Formula, Symmetry, System, Method, Remark, IP [eV], observed
Al₅PAs₃Sb, R3m, "(11-20) facet, thickness t = 6.1 Å", DFT (LDA), -, 5.2, -
alpha-quartz SiO2, P3221, "(0001) surface, 5.4 Å film", HSE06@PBE, -, 9.6, SiO2 (amorphous): ionisation energy 9.4 eV
BiIr₂NbS₈, Pmn2₁, "ultrathin sheet, 1 monolayer", r2SCAN+D3(BJ)-ATM, doubtful, 6.1, -
Si₃H, P-3m1, "ultrathin sheet, 2-layer slab", WC, -, 4.6, -
zinc-blende Si₀.₅Ge₀.₅, F-43m, "(110) facet, 9.9 Å film with H-terminated surfaces", DFT (LDA), -, 4.3, -
MgSn₃O₄, Pmm2, "ultrathin sheet, 2-layer slab", DFT (LDA), doubtful, 5.0, -
GaAlNAs, P3m1, "(11-20) facet, thickness t = 5.4 Å", DFT-PBE, -, 5.1, -
ordered Sc₀.₅In₀.₅N, P4/mmm, "(110) facet, thickness t = 9.1 Å", DFT-PBEsol, -, 3.9, -
ordered Mg₀.₈Zn₀.₂O, C2/m, "(100) facet, thickness t = 12.9 Å", DFT-r2SCAN, -, 4.4, -
In4GaSb5, I-4m2, "(100) surface, 4.6 Å film", optB88-vdW, -, 4.9, -
barium zirconate (BaZrO₃), I4/mcm, "(100) facet, thickness t = 6.0 Å", DFT-PBE, -, 4.7, -
CdZnSe2, R3m, "(11-20) surface, 6.3 Å film", HSE06@PBE, -, 6.3, -